| crystal | case | method | remark | log10 of the site-normalized net reaction rate in s⁻¹ at 150 °C, with competing channels neglected | log10 of the site-normalized net reaction rate in s⁻¹ at 250 °C, with competing channels neglected | log10 of the site-normalized net reaction rate in s⁻¹ at 350 °C, with competing channels neglected | log10 of the site-normalized net reaction rate in s⁻¹ at 450 °C, with competing channels neglected |
|---|---|---|---|---|---|---|---|
| bare (110) face of tungsten | reaction Hf(OiPr)4 → C12H27HfO4* + H* (by C-H scission; Hf(OiPr)4 = tetraisopropoxohafnium), 1.48 nm² cell, gas at 10 Pa | transition-state theory on optB88-vdW//r²SCAN+rVV10 | r2SCAN+rVV10 missed its lab check on sticking probabilities; with estimated vibrations | 4.1 | 4.1 | 4.0 | 4.0 |